DFT results

Formula & Space group & System & Theory & Result \\
\hline
PtNiGeSi & P2$_{1}$/m, no. 11 & on the lattice of PtPdGeSi & optB88-vdW & density of states within about 0.2 eV of the Fermi energy 0.381 states/eV per atom \\
BaSrZr2O6 & P4/mmm & - & LAK & mean atomic volume 14.9 Å³ per atom \\